Calculated properties

compound & system & method & remark & nuclear quadrupole coupling constant C_Q of ¹⁷O [MHz] \\
\hline
amorphous InGaZnO$_{4}$ with a low mass density of 5.24 g cm⁻³ & O atom (bonded to 2 In and 1 Ga at 1.81 to 2.07 Å), defect-free quenched configuration #4 & r2SCAN with semicore states & such values missed their lab check; a learned potential made the glass & 5.19 \\